First-principles data

rev-vdW-DF2 gives the reaction cyclo[C(CH2CH3)(O)CHCHCHCH]* → CH3CH2C(O)CHCHCHCH* on Ru(0001) a C-C distance in the transition state (breaking bond) of 1.95 Å, a magnitude of the transition state's imaginary frequency (rigid slab) of 325 cm-1, a net Bader charge on the adsorbate in the transition state of -0.88 e and a zero-point correction to the forward barrier of -0.06 eV.